CoNiCu5 (Cm) was studied in EAM (force field), where its lowest zone-center optical phonon frequency (negative if imaginary) equals 109.6 1/cm. Sc4AlC2Pb (P-6m2) was studied in PET-OMAD-S (machine-learned potential), where its lowest zone-center optical phonon frequency (negative if imaginary) equals 42.22 1/cm.